Simulation summary

With PBE+D3, we obtain for In6SbAs2P3 [P31m, trigonal] (remark: doubtful: it includes the strain energy of another functional's geometry) an energy of mixing from In2AsP and In2SbP in the P3m1 structure of -1.056 meV/atom.